When the gas-phase reaction Cu(dmae) → Cu + dmae (dmae: 2-dimethylaminoethoxo) is calculated with a collision-limit estimate on CCSD(T)//PBE0-D3(BJ) (remark: not checked against measurements; the program warned about an electronic state), the log10 of an upper bound on the high-pressure rate constant in s⁻¹ (200 °C) is -20.5, the log10 of an upper bound on the high-pressure rate constant in s⁻¹ (300 °C) is -13.9 and the log10 of an upper bound on the high-pressure rate constant in s⁻¹ (400 °C) is -9.3.